First-principles data

Q: What does r²SCAN+rVV10 give for monoclinic Ni3Te2Se4 in #12 (remark: doubtful: it includes the strain energy of another functional's geometry)?
A: The formation energy per atom is -0.3 eV atom⁻¹.

Task: estimate the r²SCAN result for the (110) surface plane of perite (PbBiO2Cl) (5.1 Å thick film).
Answer: IP 5.6 eV

Task: estimate the GGA-PBEsol result for a neutral Te-on-Ni antisite defect (Te_Ni) in triclinic NiTeO4 in #2 (36-atom supercell) (remark: doubtful: it relaxed to a cell whose proportions differ from the given one's by over 8%).
Answer: total spin magnetic moment of the cell 1.949 μB and largest atomic spin magnetic moment 1.401 μB

Q: What does GGA-PBEsol give for K at the Sr position (K_Sr) in orthorhombic strontium calcium zinc nitride (SrCa2ZnN) in #47 (substituted fraction x = 1/6)?
A: The ΔE_sub is 1.4 eV.

Q: What does r²SCAN+SOC give for a neutral Cu-on-Zn antisite defect (Cu_Zn) (site 1 of 3) in tetragonal TaCu4Zn5 intermetallic in #123 (40-atom supercell, referenced to the pure elements) (remark: doubtful: it includes the strain energy of another functional's geometry)?
A: The E_form is 0.2 eV.

Q: What does r²SCAN+D4 give for monoclinic ordered ZnSe0.5Te0.5(010) in #8 (8.3 Å thick film)?
A: The conduction band minimum below the vacuum level is 3.4 eV.

Task: estimate the N12 result for B substituting for C (next to 2 Ta and 4 Ti) in TaTi3C4 in Pm-3m (1 in 16) (remark: doubtful).
Answer: ΔE_sub 0.3 eV

Q: What does GGA-PBEsol give for the (11-20) surface of CrTiSiN in R3m (8.7 Å film)?
A: The WF is 3.7 eV.

Task: estimate the GGA-PBEsol result for a neutral vacancy on the Zn sublattice (V_Zn) in hexagonal Ir3Zn intermetallic in #187 (36-atom host supercell, Ir-rich regime).
Answer: E_form 1.5 eV

Task: estimate the HSE result for Sb at the Bi position (Sb_Bi) in trigonal platinum bismuth telluride (Pt2Bi3Te) in #147 (substituted fraction x = 1/18).
Answer: density of states within about 0.4 eV of the Fermi energy 0.381 states/eV per atom

Q: What does PBEsol+D3 give for a neutral vacancy on the Zn sublattice (V_Zn) (site 6 of 7) in trigonal HgZn7S6Se2 in #156 (48-atom supercell) (remark: doubtful: the moment doesn't fit the electron count, so bands are partly filled on this k-mesh)?
A: The total spin magnetic moment of the cell is 0.645 μB and the largest atomic spin magnetic moment is 0.077 μB.

Q: What does HSEsol give for ZrRhGa in Amm2?
A: The calculated bandgap energy is 0.0 eV.

Q: What does r²SCAN+SOC give for the (001) surface plane of orthorhombic Au3Cu intermetallic in #59 (9.8 Å thick film) (remark: doubtful)?
A: The density of states within about 0.2 eV of the Fermi energy is 0.324 states/eV per atom.

Q: What does r²SCAN give for Cu substituting for Pd (site 3 of 4) in Pd20Te7 in R-3 (1 in 20)?
A: The density of states within about 0.4 eV of the Fermi energy is 0.425 states/eV per atom.

Task: estimate the r²SCAN result for orthorhombic La3Pd intermetallic in #63.
Answer: a 3.961 Å, b 12.42 Å and lattice parameter c 10.24 Å

Q: What does r²SCAN+rVV10 give for C substituting for O (4-fold site) in Ca2Ga2O5 in Ima2 (1 in 20)?
A: The calculated maximum gap around the Fermi energy is 1.831 eV and the calculated energy of the lowest unoccupied state relative to the highest occupied state is 1.831 eV.